Simulation summary

With r²SCAN, we obtain for FeNi15Ga2Sb2 in R-3m a shear modulus of elasticity of 91 GPa and a Young modulus of 237 GPa. Calculations on CeB₂ in P6/mmm, No. 191 with r²SCAN yield a shear modulus of elasticity of 140 GPa and a Young modulus of 322 GPa. Calculations on ScReRu₂Si₄ in P1̄, No. 2 with r²SCAN yield a shear modulus of elasticity of 109 GPa and a Young modulus of 276 GPa. With r2SCAN+rVV10, we obtain for CdZn₂O₃ in R3m, No. 160 a shear modulus of elasticity of 21 GPa and a Young modulus of 60 GPa.